DFT results

monoclinic PbLaO2F in P21/m, No. 11 by DFT (r2SCAN) => lowest optical phonon at the zone centre (negative if imaginary) 58.77 cm⁻¹, mean electronic relative permittivity 3.880, long-wavelength refractive index (mean over directions) 1.970
orthorhombic La3As2Se in Immm, No. 71, using the La3As2S cell parameters by DFT (r2SCAN) => lowest optical phonon at the zone centre (negative if imaginary) 88.01 cm⁻¹
spinel zinc silicate by DFT (PBEsol) => lowest optical phonon at the zone centre (negative if imaginary) 94.76 cm⁻¹
Ba2LaFeO6 in Fm-3m, on the lattice of Ba2ScFeO6 by hybrid DFT (HSE06) => lowest optical phonon at the zone centre (negative if imaginary) -53.20 cm⁻¹